transition-state theory with Eckart tunneling on ωB97M-V//ωB97X-D3(BJ) gives the silylation channel of the gas-phase ScBr3 + Si2Cl6 reaction leading to Sc(SiCl3)Br2 + SiBrCl3 (remark: not checked against measurements) a log10 of the per-collision reaction probability at 100 °C in the high-pressure limit of -16.5, a log10 of the per-collision reaction probability at 200 °C in the high-pressure limit of -14.4, a log10 of the per-collision reaction probability at 300 °C in the high-pressure limit of -13.0 and a log10 of the per-collision reaction probability at 400 °C in the high-pressure limit of -11.9.